Calculated properties

| Formula | Symmetry | Method | Result |
|---|---|---|---|
| SrRuZnP | P4/nmm | r2SCAN | Sr 4d partial density of states at the Fermi level per eV per Sr atom 0.53; Ru 4d partial density of states at the Fermi level per eV per Ru atom 0.54; Zn 3d partial density of states at the Fermi level per eV per Zn atom 0.005; P 3p partial density of states at the Fermi level per eV per P atom 0.17 |
| AuGaMg6 | I4/mmm, no. 139 | r2SCAN | width of the hyperbolic frequency range 0.00 eV; mean interband ε″ (800–2500 nm) 63 |
| HfMnRu2 | P4/mmm, no. 123 | r2SCAN | unsigned quadrupole coupling constant (QCC) of Mn 0.715 MHz; Mn NQR frequency ν_NQR (highest line) 0.215 MHz; electric field gradient V_zz at Ru -3.55 ×10²¹ V/m²; EFG asymmetry parameter η at the Ru site 0.71; unsigned quadrupole coupling constant (QCC) of Ru 39.5 MHz; Ru NQR frequency ν_NQR (highest line) 11.0 MHz |
| double perovskite GdIrO6Sr2 | - | r2SCAN | electron occupation of the 2p subshell per oxygen atom 5.0; band center ε_2p − E_F of occupied O states -3.65 eV |